O vacancy adjacent to 2 Al atoms substituted for 2 Hf atoms near the monoclinic HfO₂(001)–amorphous SiO₂ interface, 0.2 Å into the monoclinic HfO2 from interface 1
functional: TASK
remark: one site in one model; shallow levels aren't counted; a nearby site is lower; a lower state of another sort isn't counted; includes a wider rearrangement of the stack
equilibrium defect charge state for EF at the monoclinic HfO₂ VBM: 1 e
charge state of lowest formation energy, Fermi level at the CBM of monoclinic HfO₂: -2 e